First-principles data

At the SCAN level, CoNiCuAl2 (P3m1) shows a D(E) averaged from about 0.4 eV below to about 0.4 eV above E_F of 0.565 states/eV per atom.
At the PBEsol level, Rh4CuAl5 (P4/mmm, #123) (remark: without LO-TO splitting) shows a highest optical phonon frequency at Γ of 401 cm⁻¹.